{"formula": "Si(111):H with one H per top Si", "case": "etch step (*Si)2Si(OH)2 + H2O(g) + NH3(g) → (*Si)Si(OH)3 + *SiH + NH3(g) (H2O breaking the Si-Si back bond, with NH3 as the proton's relay; once the site has reacted with 1 H2O), 1.15 nm² surface cell", "xc": "transition-state theory on HSE06-D3(BJ)//r2SCAN+rVV10", "remark": "r2SCAN+rVV10 missed its lab check on barriers; a higher saddle may lie on the way", "common logarithm of the elementary-step rate constant in s⁻¹ at 25 °C, referenced to the adsorbed state": -7.3, "common logarithm of the elementary-step rate constant in s⁻¹ at 250 °C, referenced to the adsorbed state": 0.9, "common logarithm of the elementary-step rate constant in s⁻¹ at 600 °C, referenced to the adsorbed state": 5.3}
{"formula": "clean AlN(10-10) surface", "case": "etch step *NH2 + *NH → *N + NH3(g) (NH3 forming from NH2 and a neighbouring NH; once the site has reacted with 3 HCl), 0.93 nm² surface cell", "xc": "transition-state theory on ωB97M-V//r2SCAN+rVV10", "remark": "not checked against measurements; the initial surface may have a lower form; the products lie above the transition state", "log10[k(25 °C)/s⁻¹] for crossing the barrier": -40.6, "log10[k(250 °C)/s⁻¹] for crossing the barrier": -17.3, "log10[k(600 °C)/s⁻¹] for crossing the barrier": -4.8}
{"formula": "otherwise H-covered Si(001)-2×1, with its top two layers of Ge", "case": "reaction Cl* + H* → HCl(g) (recombinative desorption; both atoms leave one Ge atom) with both atoms from the first of two neighbouring top atoms that aren't dimerised (GeH-Cl and GeH-H), 2.36 nm² surface cell", "xc": "transition-state theory on HSE06-D3(BJ)//r2SCAN+rVV10", "remark": "r2SCAN+rVV10 missed its lab check on barriers", "lg(k/s⁻¹) at 400 °C": -0.2, "lg(k/s⁻¹) at 600 °C": 3.0, "lg(k/s⁻¹) at 800 °C": 5.1, "lg(k/s⁻¹) at 1000 °C": 6.5}
{"formula": "α-quartz SiO2(10-10) with 7.6 vicinal silanols per nm²", "case": "etch step (*O)3SiF + HF(g) + H2O(g) → (*O)2SiF2 + *OH + H2O(g) (HF breaking the Si-O back bond, with H2O as the proton's relay), 1.31 nm² surface cell", "xc": "transition-state theory on ωB97M-V//r2SCAN+rVV10 with a CCSD(T) cluster correction", "remark": "r2SCAN+rVV10 missed its lab check on barriers; a higher saddle may lie on the way; a lower path may exist; the reference surface relaxed to a lower form", "common logarithm of the elementary-step rate constant in s⁻¹ at 25 °C, referenced to the adsorbed state": -18.6, "common logarithm of the elementary-step rate constant in s⁻¹ at 250 °C, referenced to the adsorbed state": -5.8, "common logarithm of the elementary-step rate constant in s⁻¹ at 600 °C, referenced to the adsorbed state": 0.9}
{"formula": "clean InN (11-20)", "case": "reaction Ge (adatom) + In (top layer) → Ge (top layer) + In (adatom) (an adatom's exchange into the top layer), 1.40 nm² surface cell", "xc": "transition-state theory on RPBE//r2SCAN+rVV10", "remark": "not checked against measurements", "lg(k/s⁻¹) at 400 °C": 8.0, "lg(k/s⁻¹) at 550 °C": 8.9, "lg(k/s⁻¹) at 700 °C": 9.5}
{"formula": "amorphous Si2N2O surface with 1.7 NH2/nm², 3.4 OH/nm² and 3.4 NH/nm²", "case": "etch step (*NH)2(*O)SiF + HF(g) + H2O(g) → (*NH)2SiF2 + *OH + H2O(g) (HF breaking the Si-O back bond, with H2O as the proton's relay), initial-state bond distances at the Si site: 1.59 Å to F, 1.64 Å to O, 1.69 and 1.71 Å to N, with the 1.64 Å bond breaking, surface cell of 1.18 nm²", "xc": "transition-state theory on HSE06-D3(BJ)//r2SCAN+rVV10", "remark": "r2SCAN+rVV10 missed its lab check on barriers; a lower path may exist; its edge-sharing tetrahedra may be unusually reactive; one patch of a glass that a learned potential made; one site of one small amorphous model; the surface is metastable, as it has a lower form", "decadic logarithm of the barrier-crossing rate constant in s⁻¹ from the adsorbed state at 25 °C": -22.5, "decadic logarithm of the barrier-crossing rate constant in s⁻¹ from the adsorbed state at 250 °C": -7.9, "decadic logarithm of the barrier-crossing rate constant in s⁻¹ from the adsorbed state at 600 °C": -0.2}
{"formula": "clean Ir(111)", "case": "reaction N2H4 → NHNH2* + H* (dissociative adsorption), 1.02 nm² surface cell", "xc": "transition-state theory on r2SCAN+rVV10", "remark": "this method missed its lab check on barriers", "log k (base 10, s⁻¹) referenced to the adsorbed state, T = 100 °C": 4.9, "log k (base 10, s⁻¹) referenced to the adsorbed state, T = 200 °C": 6.5, "log k (base 10, s⁻¹) referenced to the adsorbed state, T = 300 °C": 7.6, "log k (base 10, s⁻¹) referenced to the adsorbed state, T = 400 °C": 8.4}
{"formula": "otherwise bare Ge(001)-(2×1) strained −3.0% in plane", "case": "reaction Cl* + H* → HCl(g) (recombinative desorption) at neighbouring atoms of two dimers in one row (Ge-Cl and Ge-H), 2.41 nm² surface cell", "xc": "transition-state theory on HSE06-D3(BJ)//r2SCAN+rVV10", "remark": "r2SCAN+rVV10 missed its lab check on barriers; a state with two lone dangling bonds may have a lower, spin-polarized form; the products lie above the transition state", "lg(k/s⁻¹) at 300 °C": 2.0, "lg(k/s⁻¹) at 400 °C": 3.6, "lg(k/s⁻¹) at 500 °C": 4.8}